First-principles data

We ran optB88-vdW//rev-vdW-DF2 on the C₂H₄ adsorbate on Mo(110) (remark: the same calculation in rev-vdW-DF2 missed its lab check on binding energies) and found that its ΔG of adsorption at 200 °C and a pressure of 10 Pa, harmonic adsorbate model is -0.47 eV, its ΔG of adsorption at 300 °C and a pressure of 10 Pa, harmonic adsorbate model is -0.22 eV and its ΔG of adsorption at 400 °C and a pressure of 10 Pa, harmonic adsorbate model is 0.04 eV.